1. Ir5GaAl4 [P4/mmm], neutral Al vacancy (site 2 of 2), 40-atom cell, from the pure elements: DFT-r2SCAN (remark: doubtful) formation enthalpy 1.69 eV
2. AgCuAsO4 [I-4], substitutional Cd on the Ag site (CdAg), 1 of 4 replaced: DFT-r2SCAN total magnetization of the cell 3 μB, highest spin moment of any atom 0.552 μB